Computed values

Q: What does GGA-PBE give for Mg2TiGeO6 (space group R3) (-0.8% biaxial strain in the (0001) plane)?
A: The conduction-band effective mass is 1.39 m_e.

Q: What does GFN1-xTB (tight binding) give for WMoSe4 (space group P-6m2) (ε_biax = -1.6% in the (0001) plane)?
A: The conduction-band effective mass is 0.67 m_e.

Q: What does GLLB-SC give for Pb6SeTe5 (space group C2/m) (ε_biax = -1.2% in the (100) plane)?
A: The conduction-band effective mass is 0.16 m_e.

Task: estimate the GLLB-SC result for Sr2ZnWO6 (space group P21/c) (+1.5% strain applied along the [010] axis).
Answer: conduction-band effective mass 2.52 m_e

Q: What does r²SCAN give for BaSnF6 (space group R-3)?
A: The conduction-band effective mass is 0.65 m_e.

Task: estimate the GGA-PBEsol result for Al3GaP4 (space group P-43m) (ε_biax = -1.6% in the (111) plane).
Answer: conduction-band effective mass 0.42 m_e

Q: What does PBE+D3(BJ) give for AsTaF8 (space group Cmmm) (2 GPa) (remark: doubtful: the result may have an error that comes from the set-up or the analysis)?
A: The conduction-band effective mass is 1.25 m_e.

Task: estimate the r2SCAN+D3(BJ)-ATM result for In3GaSe4 (space group Cm).
Answer: conduction-band effective mass 0.13 m_e

Q: What does GGA-PBE give for Si2GeO6 (space group C222) (-0.8% biaxial strain in the (001) plane)?
A: The conduction-band effective mass is 0.54 m_e.

Q: What does optB88-vdW give for ScAlNb2O8 (space group C222) (ε_biax = +1.2% in the (010) plane) (remark: doubtful)?
A: The conduction-band effective mass is 0.48 m_e.

Task: estimate the r²SCAN result for MgZn3O4 (space group P3m1) (ε_biax = +0.8% in the (0001) plane).
Answer: conduction-band effective mass 0.24 m_e

Task: estimate the GGA-PBEsol result for InGaO3 (space group Cm) (+2.4% biaxial strain in the (001) plane).
Answer: conduction-band effective mass 0.17 m_e

Task: estimate the GGA-PBE result for Mg6CdZnO8 (space group C2/m) (+2.25% strain applied along the [100] axis).
Answer: conduction-band effective mass 0.32 m_e

Task: estimate the LAK result for GaAl3As3Sb (space group Ima2).
Answer: conduction-band effective mass 0.16 m_e

Task: estimate the DFT-LDA result for BaCaHfTiO6 (space group I-4) (2.5 GPa).
Answer: conduction-band effective mass 1.83 m_e

Task: estimate the GGA-PBE result for Ge2O3 (space group P21/c).
Answer: conduction-band effective mass 0.93 m_e

Q: What does r²SCAN give for Zn4Sn2SiGeO12 (space group R3)?
A: The conduction-band effective mass is 0.25 m_e.

Q: What does SCAN give for In2Ga2AlP5 (space group R3m)?
A: The conduction-band effective mass is 0.12 m_e.

Task: estimate the optB88-vdW result for Ga2InP3 (space group P3m1) (ε_biax = -2.25% in the (0001) plane).
Answer: conduction-band effective mass 0.09 m_e

Task: estimate the DFT-LDA result for SrCaZr2O6 (space group Imm2).
Answer: conduction-band effective mass 0.70 m_e

Task: estimate the GGA-PBEsol result for Pb2HfSnO6 (space group I4mm).
Answer: conduction-band effective mass 0.32 m_e

Q: What does rev-vdW-DF2 give for NaInClBr (space group Amm2)?
A: The conduction-band effective mass is 0.41 m_e.

Task: estimate the PBE+D3 result for GeSi4C7 (space group P-6) (remark: doubtful: the gap is so narrow that the bands may be inverted).
Answer: conduction-band effective mass 0.06 m_e

Q: What does GGA-PBEsol give for LuYSi2O7 (space group C2/c)?
A: The conduction-band effective mass is 0.48 m_e.

Task: estimate the GGA-PBE result for LiAgCl2 (space group R-3m) (-2% strain applied along the [0001] axis).
Answer: conduction-band effective mass 0.39 m_e

Q: What does GGA-PBE give for In2Ga3P5 (space group C2) (at the lattice parameters of In2Ga3As5) (remark: doubtful: the gap is so narrow that the bands may be inverted)?
A: The conduction-band effective mass is 0.02 m_e.

Q: What does GGA-PBEsol give for Ga2PAs (space group Pmn21)?
A: The conduction-band effective mass is 0.07 m_e.

Q: What does r²SCAN give for BaSrZr2O6 (space group Pmm2) (ε_biax = +0.75% in the (001) plane)?
A: The conduction-band effective mass is 0.54 m_e.

Task: estimate the GGA-PBEsol result for Mg6S4SeTe (space group P3m1).
Answer: conduction-band effective mass 0.23 m_e

Task: estimate the GGA-PBE result for MgCd3S4 (space group R3m).
Answer: conduction-band effective mass 0.17 m_e

Task: estimate the GGA-PBE result for Ca2ZnN2 (space group I4/mmm) (+0.8% biaxial strain in the (001) plane).
Answer: conduction-band effective mass 1.31 m_e

Q: What does r²SCAN give for In2ScAlN4 (space group Cm) (+2% uniaxial strain along [100], other dimensions held)?
A: The conduction-band effective mass is 0.20 m_e.